Simulation summary

When Ga on In's site with added H near the interface of amorphous HfO2 on amorphous In2O3 (3.1 Å into the amorphous In2O3 from interface 1) is calculated with HSE06 (remark: one site in one model; shallow levels aren't counted), the equilibrium trap charge state with EF at Ev of a-In2O3 is 3 e and the equilibrium charge state at EF = EC in a-In2O3 is 1 e.
We ran PBEsol on a cluster of 6 Rh atoms on a MoSe2 monolayer (unreacted with the surface) (remark: the same calculation in r2SCAN+rVV10 missed its lab check; the flat form isn't level) and found that its energy of the heaped or upright form less the flat-lying form is -0.81 eV.
We ran r2SCAN on Si migration by the interstitial mechanism in alpha-Al2O3 (R-3c) (path: the lowest for long-range travel, charge +4) (remark: depends on the cell's size; a rival form or path lies close; not checked against measurements) and found that its energy barrier to migration with the cell volume changed hydrostatically by -1.5% is 2.950 eV, its energy barrier to migration with the cell volume changed hydrostatically by +1.5% is 2.666 eV, its activation energy for migration under +2% biaxial strain in the (001) plane is 2.640 eV, its diffusion barrier for the most favourable orientation under uniaxial [100] loading, strain -1% is 2.797 eV and its diffusion barrier for the most favourable orientation under uniaxial [100] loading, strain +1% is 2.737 eV.
We ran r2SCAN+rVV10 with HSE06 band edges on Si on Al's site in In3AlAs4 (P-43m) (an ordered alloy, with the pure elements as reservoirs) (remark: not checked against measurements) and found that its formation energy ΔEf with the Fermi level at the center of the bandgap is 1.12 eV and its stable charge state q at midgap EF is 1 e.
When the reaction CH4* → CH3* + H* on Ru(0001) precovered with 6.9 CH3 per nm² (1.02 nm² cell) is calculated with harmonic transition-state theory on r2SCAN+rVV10//rev-vdW-DF2 (remark: the same calculation in rev-vdW-DF2 missed its lab check on clean surfaces' barriers), the 200 °C forward rate constant, log10(k/s⁻¹) is 4.3, the 300 °C forward rate constant, log10(k/s⁻¹) is 5.4, the 400 °C forward rate constant, log10(k/s⁻¹) is 6.1, the log10 of the reverse reaction rate per site in s⁻¹ at unit coverages and 300 °C is 8.3 and the log10(reaction probability per collision from the gas) at 300 °C, site blocking by the layer ignored is -6.3.
When the H-adatom–Mo-vacancy complex in a free-standing 2H-MoTe2 monolayer is calculated with r2SCAN+rVV10 (remark: such values missed their lab check), the (2+/+) double donor level above the valence band is -0.52 eV, the (2+/+) double donor level below the conduction band is 1.69 eV and the CTL (+2/+1) w.r.t. vacuum is -5.59 eV.
We ran r2SCAN on Ru diffusion via vacancies in NiSi (nickel monosilicide) (No. 62) (on Ni's site, paired with a vacancy of Ni, axes b < a < c, rich limits set by the pure elements or spontaneous vacancies, ignoring other compounds) (remark: this method missed its lab check; diffusion in real samples may be far faster) and found that its activation energy for diffusion including vacancy formation in the nickel-rich limit is 4.93 eV and its activation energy for diffusion including vacancy formation in the silicon-rich limit is 3.98 eV.
We ran ωB97X-D3(BJ) on the reactant complex of the gas-phase abstraction Cu(iPr-amd) + Cl → Cu(CH3CH(CH2)NC(CH3)NCH(CH3)CH3) + HCl (doublet; iPr-amd: N,N'-diisopropylacetamidinate) and found that its entropy with respect to the infinitely separated reactants (298 K, 1 bar) is -118.9 J/(mol K), its d(Cu–Cl) of the additional bond between the reactants is 2.12 Å, its MBO of the extra Cu–Cl bond between the two reactants is 0.98, its Hirshfeld fragment charge (first reactant) is 0.43 e and its sum of atomic spin populations over the first reactant is 0.93.
We ran ωB97X-D3(BJ) on gaseous InMe2Ph⁺ (doublet, cation of: dimethyl(phenyl)indium) and found that its vibrational zero-point energy is 4.406 eV.
We ran r2SCAN on an In atom (bonded to 5 O; 3.86 Å from the defect) at an O vacancy (charge 0; the missing O was bonded to 2 In and 1 Ga; nearest metals Ga at 1.7 Å, In at 2.0 Å, In at 2.5 Å, Zn at 2.9 Å and In at 3.0 Å) in amorphous InGaZnO4 quenched at 270 K/ps (remark: not checked against measurements; a learned potential made the glass; with the core hole its sign may differ) and found that its In 1s BE shift (initial state only) vs. mean In BE of the defect-free film is 0.06 eV and its In 1s binding energy shift in the initial-state approximation, relative to the same atom without the defect is 0.07 eV.
When the initial complex formed between Ru(C6H6) and SiH2Cl2 in the gas phase before the oxidative-addition step that yields RuH(SiHCl2)(C6H6) (triplet) is calculated with ωB97X-D3(BJ) (ωB97X-V for some structures), the entropy with respect to the infinitely separated reactants (298 K, 1 bar) is -124.6 J/(mol K).
When a stack of MoSe2, WSe2 and WSe2 (bottom to top) in AbA CaC AcA stacking (sites lettered from the bottom, anions in capitals, strained to a common lattice) is calculated with rev-vdW-DF2 with spin-orbit coupling (remark: not checked against measurements), the layer 2 contribution to the CBM (layers counted from the bottom) is 49 % and the layer 3 contribution to the CBM (layers counted from the bottom) is 12 %.
We ran r2SCAN+rVV10 with PBEsol's Born charges and ε∞ on perovskite SrTiO3 with 4 Zr for Ti in 8 formula units (one quasi-random cell, stress-free, space group Cc, pseudocubic axes a ≤ b ≤ c, single domain at 0 K and fixed strain) (remark: this method missed its lab check; the cell is polar, so this may be a frozen ferroelectric's response; omits the quantum motion that keeps real SrTiO3 non-polar) and found that its smallest principal static dielectric constant εs,min is 46.8, its intermediate principal static dielectric constant is 61.8 and its ε_static (largest eigenvalue) is 82.4.
We ran r2SCAN on r2SCAN+rVV10 geometries on a Cl atom (in Cl3H2Hf2O3; bonded to Hf; accepting an H bond from O; one of 3 alike) of the adsorbed product of the step Hf-O-H* + HfCl4 → Hf-O-HfCl3* + HCl (earlier: HfCl4 binds at O-H and loses Cl as HCl, then H2O replaces the grafted group's Cl with OH, releasing HCl (three times)) on SiO2(101) (α-cristobalite, single SiOH: 4.9 nm⁻²) (coverage 0.61 per nm²) (remark: the product may have lower forms) and found that its ground-state Bader charge of Cl is -0.67 e, its Bader charge on core-ionised Cl, counting the hole's positive charge is 0.07 e, its adsorbate Bader electron gain in the core-hole state (overstates charge transfer) is 0.08 and its difference between the highest and lowest initial-state Cl 2p3/2 shifts of like atoms is 0.27 eV.
When the dissociation of [MoO2(OH)(H2O)3]⁺ into [MoO2(OH)2(H2O)], H2O and H⁺ in water is calculated with PBE0-D3(BJ)/SMD//B3LYP-D4 with no outer waters and a literature proton hydration energy (remark: the same calculation in ωB97M-V/SMD missed its lab check; the method's mean absolute error on like measurements is 4.1 log units), the pKa value at 25 °C is -5.7.
When the gas-phase dissociation SiH3(hfac)⁺ (in loosely held pieces) → SiH3⁺ + hfac (hfac: hexafluoroacetylacetonato) is calculated with ωB97M-V//ωB97X-D3(BJ) (remark: not checked against measurements), the energy of dissociation at 0 K is 2.93 eV.